DFT results

Crystal  Case  Method  Remark  Relative stacking enthalpy (AbA BcB set to zero) [meV per unit cell]  Interlayer distance between facing atomic planes [Å]
MoSSe (Se-Mo-S upward) atop MoSSe (S-Mo-Se upward) in the stacking halfway from AbA BcB to AbA CaC  P_⊥ = 2 GPa, sites bottom → top, anions uppercase  r2SCAN+rVV10  not checked against measurements  24.33  3.183